Simulation summary

1. clean (100)-oriented TiN surface, surface Ti atom (bonded to 5 N, and to C of the adsorbate; level with the adsorbate-free surface's top heavy atom) beside reacted hexafluorobutadiene (split into C4F5 (on Ti) and F (on Ti)), coverage 0.86 per nm²: r2SCAN+rVV10 (remark: other products may be lower) shortest bond length Ti-N 2.13 Å, longest bond length Ti-N 2.14 Å, bond length Ti-C (to the adsorbate) 2.20 Å